Q: What does r2SCAN give for chalcopyrite ZnSnN2 (space group I-42d) (at 2.5 GPa)?
A: The mean atomic volume is 13.3 Å^3/atom.

Task: estimate the HSE06 result for YVN2 (space group P63/mmc).
Answer: softest optical mode frequency at q = 0 (negative if unstable) 104.9 cm^-1

Q: What does LDA give for MnNi3S4 (space group P-43m, #215) ((110) biaxial strain, ε = -0.75%)?
A: The DOS within ~0.2 eV of EF is 0.502 states/eV per atom.

Task: estimate the r²SCAN+D3(BJ)-ATM result for Cu2HgSnSe3Te (space group Cm, #8) ((010) biaxial strain, ε = -1%).
Answer: mean atomic volume 25.4 Å^3/atom

Q: What does r2SCAN give for Ca4AlCo3O10 (space group Cm)?
A: The DOS within ~0.4 eV of EF is 0.221 states/eV per atom, the spin polarization near the Fermi level is -46.59 %, the largest on-site spin moment is 2.804 Bohr magnetons and the mixing energy relative to Ca2Al2O5 and Ca2Co2O5 in the Ima2 structure is 3.146 meV/atom.

Q: What does SevenNet-l3i5 (machine-learned potential) give for Cu2Ga2O5 (space group R3m, #160)?
A: The formation energy per atom is -1.13 eV per atom.

Q: What does r2SCAN give for SrHfV2O8 (space group C2/m, #12) (+0.75% uniaxial deformation along [001])?
A: The softest optical mode frequency at q = 0 (negative if unstable) is 31.79 cm^-1, the orientationally averaged electronic relative permittivity εr,∞ is 3.594 and the static refractive index n(0) averaged over directions is 1.896.

Q: What does r²SCAN-L give for ZrRhNiIn (space group F-43m, #216)?
A: The mean atomic volume is 16.6 Å^3/atom.

Q: What does r2SCAN give for TiIrCu (space group Cmcm, #63) (at the lattice parameters of TiCoCu)?
A: The calculated band gap is 0.00 eV.

Q: What does PET-OMat-S (machine-learned potential) give for Hf4Nb4ZnIn (space group Cmmm) (remark: without LO-TO splitting)?
A: The maximum zone-center phonon frequency (no LO-TO splitting) is 217 cm^-1.

Q: What does HSE06 give for InGa3As2Sb2 (space group Amm2, #38) (pressurized to 4 GPa)?
A: The calculated direct band gap is 0.425 eV.

Q: What does PET-MAD-S 1.6 (machine-learned potential) give for Ac2Lu2Te3S3 (space group Cm)?
A: The arithmetic mean of the Voigt and Reuss shear moduli is 25.88 GPa, the polycrystalline Young's modulus (Hill) is 66.73 GPa, the highest zone-center phonon frequency of the computed cell is 281.4 cm^-1, the mixing energy relative to AcLuS3 and AcLuTe3 in the Cmcm structure is 45.57 meV/atom, the νH is 0.289 and the polycrystalline P-wave velocity is 3.483 km/s.